First-principles data

HSE06 gives V_O near the a-SiO2/a-InGaZnO4 interface (5.9 Å into the amorphous SiO2 from interface 2, total charge 0, reaction: Si-Si + H2O → Si-OH + H-Si) (remark: one path at one site in one model; not checked against measurements) an energy of the initial state relative to the neutral site alone and H2O in the gas of -0.10 eV, an energy of the transition state relative to the neutral site alone and H2O in the gas of 1.86 eV and an energy of the final state relative to the neutral site alone and H2O in the gas of 0.04 eV. r2SCAN predicts that regular Zn-O bond near the a-HfO2/a-InGa3Zn2O8 interface (0.3 Å into the amorphous HfO2 from interface 1, total charge 0, reaction: Zn-O + H2O → Zn-OH + H-O) (remark: one path at one site in one model; not checked against measurements) has an energy of the initial state relative to the neutral site alone and H2O in the gas of -0.23 eV, an energy of the transition state relative to the neutral site alone and H2O in the gas of 0.86 eV and an energy of the final state relative to the neutral site alone and H2O in the gas of 0.12 eV. HSE06 predicts that a regular Hf-O bond near the interface of HfO2/nitrided SiO2 on Si(001) (1.1 Å into the amorphous SiO2 from interface 2, the first interface of SiO2 with HfO2, total charge 0, reaction: Hf-O + H2O → Hf-OH + H-O) (remark: one path at one site in one model; not checked against measurements) has an energy of the initial state relative to the neutral site alone and H2O in the gas of -0.15 eV. r2SCAN gives a regular Si-O bond near the interface of nitrided SiO2 on 4H-SiC(11-20) (0.7 Å into the amorphous SiO2 from interface 1, total charge 0, reaction: Si-O + H2O → Si-OH + H-O) (remark: one path at one site in one model; may include a change elsewhere in the stack; not checked against measurements) an energy of the initial state relative to the neutral site alone and H2O in the gas of 0.66 eV, an energy of the transition state relative to the neutral site alone and H2O in the gas of 1.91 eV and an energy of the final state relative to the neutral site alone and H2O in the gas of 1.61 eV. r²SCAN+rVV10 gives a regular Al-O bond near the interface of Al2O3 on As-terminated In0.5Ga0.5As(001) (1.0 Å into the amorphous Al2O3 from interface 1, the upper As-terminated (001) face of In0.5Ga0.5As against Al2O3, total charge 0, reaction: Al-O + H2O → Al-OH + H-O) (remark: one path at one site in one model; the bonds that change differ from those named; the reactants have a lower arrangement; not checked against measurements) an energy of the initial state relative to the neutral site alone and H2O in the gas of 0.11 eV. r2SCAN gives an O vacancy near the interface of SiO2 on Si(001) (model 2) (1.4 Å into the Si from interface 1, total charge 0, reaction: Si-Si + H2O → Si-OH + H-Si) (remark: one path at one site in one model; may include a change elsewhere in the stack; not checked against measurements) an energy of the initial state relative to the neutral site alone and H2O in the gas of -0.19 eV, an energy of the transition state relative to the neutral site alone and H2O in the gas of 1.10 eV and an energy of the final state relative to the neutral site alone and H2O in the gas of -0.26 eV. HSE06 predicts that oxygen vacancy near the Si4O5N2/Si(001) interface (1.9 Å into the amorphous Si4O5N2 from interface 1, total charge 0, reaction: among the atoms of Si-Si + H2O, a step that breaks Si-Si and O-H and forms Si-H and Si-H) (remark: one path at one site in one model; not checked against measurements) has an energy of the initial state relative to the neutral site alone and H2O in the gas of 0.79 eV and an energy of the final state relative to the neutral site alone and H2O in the gas of 1.08 eV. r2SCAN predicts that a regular Si-O bond near the interface of HfO2/SiO2 on Si0.75Ge0.25(001) strained to Si (0.5 Å into the amorphous SiO2 from interface 1, the upper (001) face of Si0.75Ge0.25 against SiO2, total charge 0, reaction: Si-O + H2O → Si-OH + H-O) (remark: one path at one site in one model; not checked against measurements) has an energy of the initial state relative to the neutral site alone and H2O in the gas of -1.64 eV and an energy of the transition state relative to the neutral site alone and H2O in the gas of 1.06 eV. HISS predicts that regular Zn-O bond near the a-Al2O3/a-InGa3Zn2O8 interface (0.5 Å into the amorphous InGa3Zn2O8 from interface 2, total charge 0, reaction: among the atoms of Zn-O + H2O, a step that breaks O-Al, Al-O and O-H and forms In-O, O-Al and O-H) (remark: one path at one site in one model; not checked against measurements) has an energy of the initial state relative to the neutral site alone and H2O in the gas of 0.22 eV and an energy of the final state relative to the neutral site alone and H2O in the gas of 0.51 eV. RPBE predicts that a regular Si-Si bond near the interface of SiO2 on Si0.5Ge0.5(001) strained to Si (1.6 Å into the Si0.5Ge0.5 from interface 1, total charge 0, reaction: among the atoms of Si-Si + H2O, a step that breaks Si-Si and O-H and forms Si-O, Si-H and Si-O) (remark: one path at one site in one model; not checked against measurements) has an energy of the initial state relative to the neutral site alone and H2O in the gas of 0.36 eV and an energy of the final state relative to the neutral site alone and H2O in the gas of 0.80 eV. r2SCAN predicts that a regular In-O bond near the interface of amorphous Al2O3 on amorphous InGaZn4O7 (2.0 Å into the amorphous InGaZn4O7 from interface 2, total charge 0, reaction: In-O + H2O → In-OH + H-O) (remark: one path at one site in one model; not checked against measurements) has an energy of the initial state relative to the neutral site alone and H2O in the gas of 0.14 eV and an energy of the final state relative to the neutral site alone and H2O in the gas of 0.31 eV. HISS gives an O vacancy near the interface of orthorhombic Hf0.5Zr0.5O2(100) on amorphous SiO2 (5.0 Å into the amorphous SiO2 from interface 1, total charge 0, reaction: Si-Si + H2O → Si-OH + H-Si) (remark: one path at one site in one model; may include a change elsewhere in the stack; the start differs between HSE06 and r2SCAN; not checked against measurements) an energy of the initial state relative to the neutral site alone and H2O in the gas of -0.27 eV.